{"formula": "ZnMnO3", "sg": "Pnma", "xc": "PBE", "enthalpy of formation [eV atom⁻¹]": -1.50}